Simulation summary

With WC, we obtain for SrPdCuGe2 (space group I-4m2) a density of states within about 0.2 eV of the Fermi level of 0.483 states/eV per atom.
Calculations on 15R-ZnS (+3% equibiaxial strain in (0001)) with GGA-PBEsol yield a lowest optical phonon at the zone centre (negative if imaginary) of 48.92 cm⁻¹.